When the (11-20) surface of W2C (P-31m) (7.8 Å film) is calculated with HSEsol, the density of states within about 0.2 eV of the Fermi level is 0.464 states/eV per atom.

When the Mg4LaIr2 (001) surface (P42/mnm) (film 10.0 angstroms in thickness) is calculated with r²SCAN, the density of states within about 0.2 eV of the Fermi level is 0.437 states/eV per atom.

When WMoAl2 (P4mm) is calculated with PBEsol, the density of states within about 0.2 eV of the Fermi level is 0.474 states/eV per atom, the mean Fermi velocity is 4.542 10⁵ m/s, the shear modulus (Hill average) is 111.0 GPa, the Young's modulus (Hill average) is 277.8 GPa, the elastic constant C11 is 308.3 GPa and the elastic constant C12 is 120.2 GPa.

When the (101) surface of Ca4AuZn (P4/mmm) (10.5 Å film) is calculated with r²SCAN, the density of states within about 0.2 eV of the Fermi level is 0.926 states/eV per atom.

We ran r²SCAN on the (311) surface of L12 Pt3Ag (Pm-3m) (7.1 Å film) (remark: doubtful) and found that its density of states within about 0.2 eV of the Fermi level is 1.097 states/eV per atom.

We ran r²SCAN on the Sc5Bi (100) surface (Cmmm) (film 6.7 angstroms in thickness) and found that its density of states within about 0.2 eV of the Fermi level is 1.661 states/eV per atom.

We ran rev-vdW-DF2 on a (100) film of Ta2WMo6 (about 12 Å thick (on the ordered crystal's own axes), with Nb for the outermost Mo) and found that its density of states within about 0.2 eV of the Fermi level is 0.605 states/eV per atom.

When BaSr2In3 (P4/mmm) is calculated with r²SCAN, the density of states within about 0.2 eV of the Fermi level is 0.614 states/eV per atom.